TaZrTi2Si4 (Pmmm)
functional: PET-MAD-S 1.6 (machine-learned potential)
lowest zone-center optical phonon frequency (negative if imaginary): -112.1 cm-1

D022 TaAl3
functional: vdW-DF-C09
lowest zone-center optical phonon frequency (negative if imaginary): 163.5 cm-1

La3YAl4O12 (Im-3m), at 6 GPa
functional: DFT (PBEsol)
lowest zone-center optical phonon frequency (negative if imaginary): -133.9 cm-1

SnGeO4 (P2/c, No. 13), -3.6% biaxial strain parallel to (100)
functional: DFT (PBEsol)
lowest zone-center optical phonon frequency (negative if imaginary): 144.0 cm-1
one-third of the trace of the high-frequency dielectric tensor: 4.598
direction-averaged n(0): 2.144

SnSSe, 2D slab, biaxially strained in plane by +1.2%
functional: DFT (PBEsol)
lowest zone-center optical phonon frequency (negative if imaginary): 132.7 cm-1

w-BN (P63mc, No. 186), +2% biaxial strain parallel to (10-10)
functional: LAK
lowest zone-center optical phonon frequency (negative if imaginary): 486.5 cm-1

Hf3SnO8 (P-4m2, No. 115)
functional: DFT (PBEsol)
lowest zone-center optical phonon frequency (negative if imaginary): -51.11 cm-1
one-third of the trace of the high-frequency dielectric tensor: 5.168
direction-averaged n(0): 2.273
signed birefringence (nε − nω): -0.089

TiSiO4 (F-43m, No. 216)
functional: rigid-ion Morse (force field)
lowest zone-center optical phonon frequency (negative if imaginary): 80.55 cm-1

B4N3P (Cm, No. 8), -0.75% biaxial strain parallel to (001)
functional: DFT (PBEsol)
lowest zone-center optical phonon frequency (negative if imaginary): 288.6 cm-1
one-third of the trace of the high-frequency dielectric tensor: 6.840
direction-averaged n(0): 2.615

Ag2TaNbO6 (R3)
functional: DFT (PBE)
lowest zone-center optical phonon frequency (negative if imaginary): 63.57 cm-1

graphite (C) (P63/mmc), -1% biaxial strain in the (0001) plane
functional: r2SCAN+rVV10
lowest zone-center optical phonon frequency (negative if imaginary): 46.62 cm-1

CdZnSeTe (Pmm2), +1% biaxial strain in the (001) plane
functional: Stillinger-Weber (force field)
lowest zone-center optical phonon frequency (negative if imaginary): 96.91 cm-1

In3PAs2 (I-4m2, No. 119)
functional: DFT (r2SCAN)
lowest zone-center optical phonon frequency (negative if imaginary): 52.56 cm-1

WMoSe4, sheet
functional: DFT (PBE)
lowest zone-center optical phonon frequency (negative if imaginary): 100.0 cm-1

InGaN2 (P3m1)
functional: SevenNet-0 (machine-learned potential)
lowest zone-center optical phonon frequency (negative if imaginary): 106.2 cm-1

hcp Zn (P63/mmc), +1.5% biaxial strain in the (11-20) plane
functional: DFT (PBEsol)
lowest zone-center optical phonon frequency (negative if imaginary): 69.98 cm-1